Computed values

Within HSE, vanadium-site Ta in VFe4AlSi2 (#166) (on 1 of 4 sublattice sites) is found to have a calculated widest DOS gap near the Fermi level E_F of 1.437 eV and a calculated electronic gap between occupied and empty levels of 1.437 eV. Within HSE, NaLuSeS (#10) is found to have a calculated band-gap energy of 2.95 eV. Within HISS, a (100)-oriented film of HgTlCl (film thickness ~9 Å, plane indexed on the ordered lattice, F replacing the outermost Cl atoms) is found to have a calculated band-gap energy of 1.44 eV. A sheet of HfZrSeTe3 (Cm) (1 layer) was studied in SCAN+rVV10, where its density of states within about 0.2 eV of the Fermi energy equals 0.159 states/eV per atom. Within N12, the (101) facet of CuSn4 (#125) (4.3 Å thick layer) is found to have a work function φ of 3.97 eV. The (001) surface of FeRh2Al8 (Immm) (10.7 Å film) was studied in r2SCAN+rVV10 (remark: not the ground state; doubtful: it includes the strain energy of another functional's geometry), where its specific surface energy equals 2.01 J/m^2. Within r2SCAN+D3(BJ)-ATM, Ti10B3C3Si4 (P2/m) (remark: doubtful: it includes the strain energy of another functional's geometry) is found to have a formation energy of -0.75 eV/atom. Within r2SCAN+rVV10, a neutral Cr vacancy in Ba3CrO5 (I4/mcm) (36-atom cell) is found to have a calculated widest DOS gap near the Fermi level E_F of 0.458 eV and a calculated electronic gap between occupied and empty levels of 0.084 eV.